Computed values

DFT (PBEsol) predicts that the tetragonal MgHf2Ir3(101) surface [P4/mmm, no. 123] (9.0 Å film) has an electron work function of 3.83 eV.
DFT (PBEsol) gives a neutral Ag-on-Nb antisite in a sheet of TaNbAgS4 (28-atom cell) (remark: doubtful) an electron work function of 5.46 eV.
r2SCAN meta-GGA gives the monoclinic ordered Hf0.5Zr0.5N(010) surface [C2/m, no. 12] (7.9 Å film) an electron work function of 4.01 eV.
r2SCAN+rVV10 predicts that the (100) surface of MgPt2Al [I4/mmm] (10.2 Å film) has an electron work function of 4.56 eV.
HSEsol predicts that the monoclinic Ba3CuIn(010) surface [C2/m, no. 12] (8.6 Å film) has an electron work function of 2.18 eV.
HSE06 hybrid DFT gives the orthorhombic Pd2Al(100) surface [Pnma, no. 62] (8.1 Å film) an electron work function of 4.25 eV.
HSE03+SOC gives the tetragonal ZrNi2Cu(100) surface [I4/mmm, no. 139] (3.8 Å film) an electron work function of 3.73 eV.
vdW-DF3-opt2 predicts that the (11-20) face of hexagonal AlB2 (aluminum diboride) [P6/mmm, no. 191] (7.5 Å film) has an electron work function of 4.97 eV.
SCAN+rVV10 gives the tetragonal Sc2Cu2In(100) surface [P4/mbm, no. 127] (3.6 Å film) an electron work function of 3.52 eV.
DFT (PBEsol) gives the cubic MgPd2Ga(110) surface [Fm-3m, no. 225] (6.5 Å film) (remark: doubtful) an electron work function of 4.40 eV.
AM05 predicts that the (001) surface of CuAu2Te4 [C2/m] (12.1 Å film) has an electron work function of 4.61 eV.
HSE06 hybrid DFT gives the monoclinic V10Mo(001) surface [C2/m, no. 12] (11.2 Å film) an electron work function of 3.91 eV.
r2SCAN meta-GGA predicts that the trigonal CrTiHfN3(11-20) surface [P3m1, no. 156] (9.2 Å film) (remark: not the ground state) has an electron work function of 3.48 eV.
DFT (PBEsol) gives the (001) surface of IrGeSe [P21] (14.2 Å film) an electron work function of 4.74 eV.
r2SCAN+rVV10 predicts that the tetragonal Ni7GaAs2(100) surface [I4/mmm, no. 139] (3.6 Å film) (remark: doubtful: the cells may differ in a second way, such as a distortion that only some of them made, so their differences needn't come from the stated change) has an electron work function of 4.70 eV.
DFT (PBEsol) predicts that a sheet of Zr3Se4Te2 (remark: doubtful: the k-mesh, or the interpolation on it, may be too coarse) has an electron work function of 5.14 eV.
rev-vdW-DF2 predicts that the orthorhombic Sc6Ag5Sn(001) surface [Immm, no. 71] (14.4 Å film) has an electron work function of 3.80 eV.
r2SCAN meta-GGA gives the monoclinic Y2Pt2In3(001) surface [C2/m, no. 12] (13.6 Å film) an electron work function of 4.05 eV.
DFT (PBEsol) gives the orthorhombic Ti2ZnGe3(110) surface [Amm2, no. 38] (7.7 Å film) an electron work function of 4.28 eV.
r2SCAN meta-GGA gives the (110) surface of NbW2Ge2Si4 [I4mm] (6.9 Å film) an electron work function of 4.28 eV.
r2SCAN meta-GGA predicts that the trigonal InSn2Te3(11-20) surface [P-3m1, no. 164] (6.6 Å film) has an electron work function of 4.50 eV.
HISS+SOC predicts that a (110) film of Ca2Sn2AsP (about 12 Å thick, with Sr for the outermost Ca) has an electron work function of 3.78 eV.
r2SCAN meta-GGA gives the hexagonal La3Pt2NiIn3(10-10) surface [P-62m, no. 189] (13.1 Å film) an electron work function of 2.75 eV.
DFT (PBEsol) gives the rhombohedral Mn2Fe5Co(11-20) surface [R3m, no. 160] (4.8 Å film) (remark: doubtful) an electron work function of 4.24 eV.